First-principles data

Task: estimate the DFT (LDA) result for Cl substituting for B in Cr2B (I4/mcm) (12.5% Cl).
Answer: near-Fermi-level density of states (DOS, window half-width ≈ 0.4 eV) 0.834 states/eV per atom